{"formula": "(BaxSr1−x)2CuO3 (x = 0.35)", "sg": "Immm, no. 71", "case": "random substitutional alloy", "xc": "DFT (r2SCAN)", "average Ba–O nearest-neighbor distance [angstrom]": 2.71, "average Sr–O nearest-neighbor distance [angstrom]": 2.62}
{"formula": "Rb2Se2", "sg": "P-62m", "case": "O on Se's site, site 2e at 0 0 0.3, in the growth that favours it most", "xc": "r2SCAN+rVV10 with HSE06 band edges", "formation energy with the Fermi level at midgap [eV]": 1.17}
{"formula": "intermetallic CaFe4Al8", "sg": "I4/mmm, no. 139", "case": "(110) slab, terminated by 2 Al over 2 Al and 2 Fe", "xc": "DFT (r2SCAN)", "workfunction [eV]": 4.1}
{"formula": "Hf3O3N2", "sg": "Cmcm, no. 63", "case": "Cr atom occupying a Hf lattice site (Cr_Hf), site 8f at 0 0.14 0.56", "xc": "hybrid DFT (HSE06)", "trap level Et − Ev (-1/-2) [eV]": 3.43, "trap depth Ec − Et (-1/-2) [eV]": 1.15}
{"formula": "beta-K2CO3", "sg": "C2/c", "case": "Ca on K's site, site 4a at 0 0 0, in the growth that favours it most", "xc": "r2SCAN with HSE06 band edges", "remark": "further charges may be stable", "energy of formation for net charge +1 with the electron chemical potential at the VBM [eV]": -2.72, "energy of formation for net charge -1 with the electron chemical potential at the VBM [eV]": 8.14}
{"formula": "samarium platinum silicide (SmPt2Si2)", "sg": "P4/nmm, no. 129", "case": "(101) slab, terminated by a half-occupied layer of Sm over PtSi", "xc": "DFT (r2SCAN)", "workfunction [eV]": 3.1}
{"formula": "bismuth ruthenium oxide (Bi6RuO12)", "sg": "P-1, no. 2", "case": "(01-1) slab, terminated by Bi over O and O", "xc": "DFT (r2SCAN)", "shift of the outer Bi atoms toward the vacuum, relative to the slab midplane [angstrom]": -0.16}
{"formula": "Mn2TiV3(PO4)6", "sg": "R3, no. 146", "case": "(10-11) slab, terminated by V over O and O", "xc": "DFT (r2SCAN)", "workfunction [eV]": 5.9}